Within r²SCAN + T-matrix and Boltzmann transport, Pb at the Ga position in beta-Ga2O3 (octahedral Ga site, +1 charge state, free-carrier scattering neglected, defect concentration 1×10²⁰ cm⁻³) (remark: this method missed its lab check on dopants that give free carriers; the longest shear waves are probably too slow) is found to have an average phonon-defect relaxation rate 1/τ at 1 THz, mass mismatch only of 0.38 ns⁻¹.
Within PBEsol (partly with r²SCAN force constants) + T-matrix and Boltzmann transport, Sr at the Ga position in GaInZnO4 (R3m, no. 160) (ordered host, 1×10²⁰ defects per cm³ in charge state -1, excluding free-carrier scattering) (remark: the same calculation in r2SCAN missed its lab check on dopants that give free carriers; the real, disordered material conducts heat much less well) is found to have an average phonon-defect relaxation rate 1/τ at 0.5 THz, mass mismatch only of 0.00043 ns⁻¹, an average phonon-defect relaxation rate 1/τ at 1 THz, mass mismatch only of 0.0071 ns⁻¹, an average phonon-defect relaxation rate 1/τ at 1.5 THz, mass mismatch only of 0.042 ns⁻¹, an average phonon-defect relaxation rate 1/τ at 2 THz, mass mismatch only of 0.11 ns⁻¹, an average phonon-defect relaxation rate 1/τ at 3 THz, mass mismatch only of 0.29 ns⁻¹ and an average phonon-defect relaxation rate 1/τ at 4 THz, mass mismatch only of 3.1 ns⁻¹.
Li on C's site in 3C-SiC (F-43m) (charge +1, 2 unpaired electrons, Li relaxed off the site, like an interstitial beside a vacancy, no free-carrier scattering, 1e20 defects/cm³) was studied in r²SCAN + T-matrix and Boltzmann transport (remark: this method missed its lab check on dopants that give free carriers; leaves out scattering by the defect's spin or reorientation; rough, as a distortion around the defect is nearly unstable), where its average phonon-defect relaxation rate 1/τ at 2 THz, mass mismatch only equals 0.0021 ns⁻¹, its average phonon-defect relaxation rate 1/τ at 3 THz, mass mismatch only equals 0.011 ns⁻¹, its average phonon-defect relaxation rate 1/τ at 4 THz, mass mismatch only equals 0.035 ns⁻¹, its average phonon-defect relaxation rate 1/τ at 6 THz, mass mismatch only equals 0.19 ns⁻¹, its average phonon-defect relaxation rate 1/τ at 8 THz, mass mismatch only equals 0.75 ns⁻¹ and its average phonon-defect relaxation rate 1/τ at 12 THz, mass mismatch only equals 1.4 ns⁻¹.
Within PBEsol (partly with r²SCAN force constants) + T-matrix and Boltzmann transport, Au at the Zn position in ZnO (1×10²⁰ cm⁻³ defects in the +1 charge state, Au displaced from the lattice site on relaxation, without phonon–carrier scattering) (remark: the same calculation in r2SCAN missed its lab check on dopants that give free carriers; the longest shear waves are probably too slow; sensitive to a small gap between the defect's levels) is found to have an average phonon-defect relaxation rate 1/τ at 0.5 THz, mass mismatch only of 0.056 ns⁻¹ and an average phonon-defect relaxation rate 1/τ at 1 THz, mass mismatch only of 1.2 ns⁻¹.
Within r²SCAN + T-matrix and Boltzmann transport, substitutional Ni in Ge (uncharged defects, concentration 1×10^20 cm^-3) (remark: this method missed its lab check; rough, as its electronic state depends on the k-points) is found to have an average phonon-defect relaxation rate 1/τ at 0.5 THz, mass mismatch only of 0.00040 ns⁻¹, an average phonon-defect relaxation rate 1/τ at 1 THz, mass mismatch only of 0.0071 ns⁻¹, an average phonon-defect relaxation rate 1/τ at 1.5 THz, mass mismatch only of 0.047 ns⁻¹, an average phonon-defect relaxation rate 1/τ at 2 THz, mass mismatch only of 0.36 ns⁻¹, an average phonon-defect relaxation rate 1/τ at 3 THz, mass mismatch only of 1.4 ns⁻¹ and an average phonon-defect relaxation rate 1/τ at 4 THz, mass mismatch only of 0.76 ns⁻¹.